Compound; Symmetry; System; Functional; Remark; Result
H interstitial in a stack of amorphous SiO2 between two TiN(001) electrodes with 1.7 more O per nm²; -; interface 1, 3.2 Å on the electrode side, density per area 8.6×10¹³ cm⁻²; DFT-r2SCAN; "one site in one model; not checked against measurements"; E_f(E_F,electrode) relative to molecular H2 2.29 eV
indium gallium zinc oxide (ZnInGaO4); R3m; lanthanum at the indium position, ordered supercell, charge state 0, isotropic average; r²SCAN + T-matrix and Boltzmann transport; "this method missed its lab check; the real, disordered material conducts heat much less well"; defect density required to reduce the lattice thermal conductivity by 10% at 300 K 8.7e+19 per cm³
the gas-phase ligand exchange TaF5 + SiH2Cl2 → TaClF4 + SiH2ClF; -; -; ωB97X-D3(BJ); -; "ΔS_r(T = 298 K, P = 1 bar) 12.6 J/(mol K); zero-point vibrational energy contribution to the heat of reaction 0.8 kJ/mol"
pristine RuAl(110); -; "surface Ru atom (bonded to 6 Al and 4 Ru, and to Cl of the adsorbate; 0.1 Å above the adsorbate-free surface's top heavy atom; one of 2 alike) beside intact adsorbed SiMeCl3, adsorption density 1.00 nm⁻²"; RPBE ΔSCF on r²SCAN+rVV10 geometries; "its lab check passed, but had no case like this; at best metastable, as a reacted form is lower"; XPS chemical shift of Ru 3d5/2 from the substrate component -0.01 eV
gas-phase dissociative electron attachment e⁻ + MoMe(CO)2 → Mo(CO)2 + CH3⁻; -; -; ωB97M-V//ωB97X-D3(BJ); "not checked against measurements; a ground state's spin is unsure"; 0 K thermochemical limit for the reaction 2.53 eV
aqueous half-reaction [Co(H2PO4)(H2O)5]²⁺ + e⁻ ⇌ [Co(H2PO4)(H2O)5]⁺; -; ligand, in any protonation state: phosphate; ωB97M-V/C-PCM//B3LYP-D4 with no outer waters and a literature proton hydration energy; the same calculation in ωB97M-V/SMD missed its lab check; standard reduction potential vs. SHE 2.85 V
surface reaction Mo(NH2)(PF3)3(ads) → Mo(NH)(PF3)3(ads) + H(ads) on the Mo/N-terminated (001) plane of β-Mo2N; -; -; optB88-vdW//rev-vdW-DF2; the same calculation in rev-vdW-DF2 missed its lab check; energy barrier for the surface reaction from the adsorbed initial state 1.59 eV
tetragonal (P42/nmc) ZrO2 with Be on 3.12% of the cation sites and compensating vacancies on 1.56% of the O sites; -; clamped to the polar phase's (001) plane at -2% biaxial strain, in its own lowest orientation, one quasi-random Zr31BeO63 cell; r²SCAN+rVV10; -; "density (ρ) 6.076 g/cm3; effective polar phonon wavenumber 239 1/cm"
amorphous SiO2 with 4.1 OH per nm²; -; "reaction iPrOH → OiPr* + H* (by O-H scission, opening one of the surface's Si-O bonds; iPrOH = isopropanol), 1.45 nm² cell"; optB88-vdW//r²SCAN+rVV10; "r2SCAN+rVV10 missed its lab check on barriers; a higher saddle may lie on the way; a lower path may exist; one patch of a glass that a learned potential made; the slab has a lower form"; "activation energy from the adsorbed state 1.50 eV; saddle-point energy relative to the isolated reactants 0.28 eV"
Au; Fm-3m; free-standing 4.05 nm thick (111) film, 17 atomic layers; DFT-r2SCAN; -; Fermi-level DOS per atom 0.276 states/(eV atom)
reaction Ir(EtCp)(chd)* + O* → Ir(EtCp)* + cyclo[CH(O)CHCH2CH2CHCH]* on Ir(211); -; chd: 1,3-cyclohexadiene; harmonic transition-state theory on RPBE//rev-vdW-DF2; "the path may rise further; the barrier may be too low, as DFT didn't follow the whole path; a much lower path may exist; only an estimate, as no saddle converged"; "log10(k_f/s⁻¹) at 200 °C, per site at unit coverages -16.7; log10(k_f/s⁻¹) at 300 °C, per site at unit coverages -11.3; log10(k_f/s⁻¹) at 400 °C, per site at unit coverages -7.5; log10 of the reverse rate constant in s⁻¹ at 300 °C, per site at unit coverages -11.7"
the reaction Mo(OH)Cl4* → MoOCl4* + H* on Mo(110); -; -; optB88-vdW//rev-vdW-DF2; "the same calculation in rev-vdW-DF2 missed its lab check; further bonds break past the saddle"; energy barrier for the surface reaction from the adsorbed initial state 0.87 eV